DFT results

wurtzite-derived cadmium germanium nitride was studied in r2SCAN, where its nearest neighbours (Ge–N) equals 1.85 Å and its nearest neighbours (Cd–N) equals 2.25 Å.

Within r2SCAN, gadolinium fluorosulfide [P4/nmm] is found to have a rms displacement along one axis at 0 K (Gd) of 0.032 Å, a rms displacement along one axis at 0 K (S) of 0.048 Å and a rms displacement along one axis at 0 K (F) of 0.060 Å.